Computed values

## Ba4SbOTe (Cmcm)
r2SCAN+rVV10 results
energy width ΔE of the hyperbolic window: 0.00 eV
absorptive part ε_2 of the interband dielectric function averaged from 800 to 2500 nm: 4.9

## Sn9Mg2Ba3 (Immm, No. 71)
r2SCAN meta-GGA results
Ba 5p PDOS per atom integrated over occupied states: 6.0
E_F-referenced center of mass of the occupied Ba 5p partial DOS: -14.52 eV
Sn 5s PDOS per atom integrated over occupied states: 1.6
E_F-referenced center of mass of the occupied Sn 5s partial DOS: -7.31 eV
Sn 5p PDOS per atom integrated over occupied states: 3.0
E_F-referenced center of mass of the occupied Sn 5p partial DOS: -2.79 eV

## pharmacolite (CaHAsO4·2H2O)
HSE06 hybrid DFT results
theoretical band gap: 6.33 eV

## Ba5Sn2As6 (Pbam)
r2SCAN+rVV10 shifted to the HSE06 gap results
refractive index along the a axis at 589 nm: 3.58
refractive index n_b at 589 nm: 3.64
real part of the refractive index for E ∥ c at 589 nm: 3.36